RPBE run on PtAg₂S (Cmcm), (110) facet finished: electron work function = 3.97 eV
r2SCAN run on V₅Mn₆Ga (Immm), (123) facet finished: electron work function = 4.52 eV
r2SCAN run on Y2Ir2Ga (C2/c), (101) surface finished: electron work function = 3.63 eV
r2SCAN run on MgPtIn (Pnma), (101) facet finished: electron work function = 4.04 eV
r2SCAN run on Mo₄N₃ (P6₃/mmc), (0001) facet finished: electron work function = 5.87 eV
r2SCAN run on Fe₃Co₂ (I4/mmm), (107) facet finished: electron work function = 4.56 eV
r2SCAN run on KPd₃Hg₂ (P6/mmm), (112̄1) facet finished: electron work function = 3.93 eV
r2SCAN run on Pd₂PtCd (Cmmm), (131) facet finished: electron work function = 4.68 eV
r2SCAN+rVV10 run on ThTaGe₂ (Pnma), (103) facet finished: electron work function = 3.97 eV
r2SCAN run on UMoC₂ (Pnma), (102) facet finished: electron work function = 3.05 eV
r2SCAN run on CaLaCu₄ (Immm), (102) facet finished: electron work function = 3.08 eV
r2SCAN run on CaLa₈Sc₇O₂₄ (P1̄), (201) facet finished: electron work function = 5.76 eV
r2SCAN run on Ta₄MoFe (P4/mmm), (110) facet finished: electron work function = 4.61 eV
r2SCAN+rVV10 run on HfAl₂Ge (I4̄m2), (112) facet finished: electron work function = 4.28 eV
r2SCAN run on Pd4CdSi2 (P42/mnm), (101) surface finished: electron work function = 4.43 eV
r2SCAN+rVV10 run on Hf₂S (P6₃/mmc), (0001) facet finished: electron work function = 4.99 eV